First-principles data

Sc₂CF₂ in No. 166, (0001) in-plane biaxial strain of +0.75% by rVV10 (remark: without LO-TO splitting) → maximum zone-center phonon frequency (no LO-TO splitting) 642 1/cm
Be2Al2Si2P5N in P1, -2.4% uniaxial strain along [100] by DFT (r2SCAN) (remark: doubtful) → average electronic part of the relative permittivity 8.620, zero-frequency electronic refractive index (directional average) 2.936